DFT results

At the LDA level, Ge₂SbAuTe₅ (No. 156) (+2% (0001) biaxial strain, out-of-plane dimension fixed) shows a density of states within about 0.2 eV of the Fermi level of 0.652 states/eV per atom. According to WC, a sheet of HfNbSe4 (remark: doubtful) has a density of states within about 0.2 eV of the Fermi level of 0.434 states/eV per atom. At the PBE level, WTa2 (P-3m1) shows a density of states within about 0.2 eV of the Fermi level of 0.998 states/eV per atom and a mean Fermi velocity of 4.658 10⁵ m/s. At the PBE level, MnP-type PtGe (Pnma) shows a density of states within about 0.2 eV of the Fermi level of 0.254 states/eV per atom. At the r²SCAN+D3(BJ) level, LiC (No. 187) shows a density of states within about 0.2 eV of the Fermi level of 0.299 states/eV per atom and an energy relative to the Immm structure of 1676 meV/atom. At the AM05 level, PbSiCSn (No. 156) (lattice parameters set to GeSiCSn values) shows a density of states within about 0.2 eV of the Fermi level of 0.329 states/eV per atom. At the PBEsol level, LiAs (P4/mmm) shows a density of states within about 0.2 eV of the Fermi level of 0.248 states/eV per atom and a mean Fermi velocity of 13.52 10⁵ m/s. At the optB88-vdW level, a two-dimensional structure of WMoTe₂S₂ (under an in-plane biaxial strain of +1.2%) shows a density of states within about 0.2 eV of the Fermi level of 0.344 states/eV per atom, an energy relative to the unstrained cell of 4.256 meV/atom and a mean in-plane stress, positive in tension of 1.489 N/m. According to r2SCAN, a two-dimensional structure of TiMo₃Se₄Te₄ has a density of states within about 0.2 eV of the Fermi level of 0.353 states/eV per atom. According to r2SCAN, ScCrH2 (Pmmm) has a density of states within about 0.2 eV of the Fermi level of 0.287 states/eV per atom, a mean Fermi velocity of 3.621 10⁵ m/s, a spin polarisation near the Fermi level of -7.02 % and a largest spin moment on one atom of 2.865 μB. According to r2SCAN, L11 PtCu (R-3m) has a density of states within about 0.2 eV of the Fermi level of 0.388 states/eV per atom and a mean Fermi velocity of 8.060 10⁵ m/s. According to WC, LiZrNbAg (No. 25) has a density of states within about 0.2 eV of the Fermi level of 0.950 states/eV per atom.